Calculated properties

- Rh2CuGe (space group Fm-3m): PBEsol+SOC volume 12.9 Å³/atom
- C2H3As (space group Cmc2_1, No. 36): PET-MAD-S 1.6+D3(BJ) (machine-learned potential) volume 13.6 Å³/atom